compound  symmetry  system  theory  remark  E − E(FM start) [meV per Cr atom]
CrNb3C2N2  #156  non-spin-polarized  r2SCAN meta-GGA  doubtful: it includes the strain energy of another functional's geometry  407.0
Cr3Sr2As2O2  #139  non-spin-polarized  WC  doubtful: it includes the strain energy of another functional's geometry  360.4